First-principles data

According to LDA on r2SCAN+rVV10 geometries, the 6-cation-layer rutile (P42/mnm) TiO2(110) slab in vacuum (unpassivated slab, 2×1 in-plane supercell, 1 Mg in place of Ti and 1 missing O per 38 Å², dopants in the second cation plane) (remark: the same calculation in r2SCAN+rVV10 missed its lab check) has a segregation energy from the film center, negative if favorable of 0.182 eV per Mg. According to r2SCAN on r2SCAN+rVV10 geometries, a freestanding Ga2O3 membrane with (100) faces and 6 cation layers, taken from the β polymorph (C2/m) (indexed on a 12.2 × 3.0 × 5.8 Å cell, 2×1 cell, bare, doped with 1 Mg for Ga and 1 interstitial H per 35 Å² cell, dopants in the second cation layer) (remark: the same calculation in r2SCAN+rVV10 missed its lab check) has a segregation energy from the film center, negative if favorable of -0.025 eV per Mg.